First-principles data

Compound & Symmetry & System & Method & Result & lab value \\
\hline
K$_{3}$NaMg$_{2}$Si$_{2}$O$_{8}$ & No. 29 & - & r²SCAN+rVV10 & net magnetization 0.0 μ_B/atom & - \\
Ho2NiGe6 & Amm2 & - & r2SCAN & ratio of the second-largest to the largest principal plasma energy 0.90; solar absorptivity of a planar surface 40 %; luminous transmittance in daylight (10 nm film) 21 %; plasmonic quality factor −ε$_{1}$/ε$_{2}$ at 633 nm 0.02; reflectivity at 633 nm 59 %; reflectance difference between polarizations at 633 nm 17 points & - \\
MnB & Cmcm & - & revTPSS & density 6.70 g/cm³; DOS at the Fermi level 0.43 per eV per atom & MnB (FeB type, Pnma): density = 6.37 g/cm³ (X-ray density, X-ray diffraction) \\
CuAlO2 & P63/mmc & - & Boltzmann equation in the hybrid HSE06 & off-diagonal share of the lattice thermal conductivity at room temperature in an HSE06 BTE calculation 4.57 %; HSE06 Boltzmann-transport lattice thermal conductivity anisotropy (highest/lowest direction) at room temperature 1.54; smallest principal value of the HSE06 BTE lattice thermal conductivity tensor at room temperature 49.60 W m⁻¹ K⁻¹; average phonon linewidth as a percentage of frequency at room temperature from a BTE calculation at the HSE06 level 0.98 %; average lattice thermal conductivity at room temperature from the Boltzmann transport equation (HSE06) 58.59 W m⁻¹ K⁻¹; HSE06 mean lattice thermal conductivity κ$_{lat}$ at room temperature including boundary scattering in 20 nm grains 16.9 W m⁻¹ K⁻¹ & CuAlO2 (delafossite, R-3m): thermal conductivity = 3.5 W/(m K) (298 K) \\
Tl$_{2}$Pt$_{3}$Sb$_{2}$O$_{12}$ & No. 12 & temperature: 300 & r²SCAN+rVV10 & κ$_{lat}$ along the highest-conductivity axis (T = 300 K, r2SCAN+rVV10) 56.4 W m⁻¹ K⁻¹; isotopically pure average lattice thermal conductivity at room temperature (r2SCAN, BTE) 35.43 W m⁻¹ K⁻¹; fractional four-phonon contribution to the inverse lifetime of heat-carrying phonons at room temperature from Boltzmann transport theory at the r2SCAN level 15.0 %; κ-weighted median phonon MFP (r2SCAN, BTE, 300 K) 142.6 nm; aa component of the lattice thermal conductivity tensor at room temperature (BTE with r2SCAN force constants) 56.42 W m⁻¹ K⁻¹; κ$_{L}$ along b at room temperature (r2SCAN, phonon BTE) 46.45 W m⁻¹ K⁻¹ & - \\
Al$_{3}$BS$_{6}$ & No. 173 & - & HSEsol & volume per atom 22 Å³/atom & - \\
ordered Sn$_{0.5}$Ge$_{0.5}$Te & No. 160 & - & r2SCAN & volume per atom 33 Å³/atom & - \\
Pt2ThSe4 & I41/a & - & r²SCAN+D4 & incompressibility 95 GPa & - \\
AgAlS$_{2}$ (silver aluminum sulfide) & No. 156 & - & r²SCAN+rVV10 & enthalpy of formation -0.8 eV/atom & - \\
Li2Ti3Pd2AuIn3 & P3m1 & (11-20) surface & r2SCAN & surface energy σ 1.5 J m-2 & - \\
Y$_{5}$Ge$_{6}$ & No. 65 & - & r²SCAN, from the optical spectrum & plasma frequency of the conduction electrons 3.26 eV & - \\
FeB$_{2}$ (iron diboride) & No. 191 & - & r2SCAN & maximum atomic magnetic moment μ$_{max}$ 3.04 μ_B; net magnetization 1.57 T; magnitude of the spin polarisation P at the Fermi energy 56 %; ferromagnetic stabilization energy relative to the lowest competing magnetic order 205 meV per magnetic atom & - \\